Computed values

ordered W₀.₇₅Mo₀.₂₅O₃ (I4mm, tetragonal) (at 12 GPa) was studied in HSE06, where its computed smallest direct gap equals 1.541 eV.
SnMg₃O₄ (R3̄m, rhombohedral) was studied in HSE06, where its computed smallest direct gap equals 1.491 eV.
BaSb₂Nb₂O₉ (I4/mmm, tetragonal) was studied in DD-RSH-CAM, where its computed smallest direct gap equals 3.834 eV and its median energy of the optical transitions equals 7.927 eV.
Within DD-RSH-CAM, XeC₂O₄F₂ (C2/m, monoclinic) (at 1.5 GPa) is found to have a computed smallest direct gap of 7.750 eV.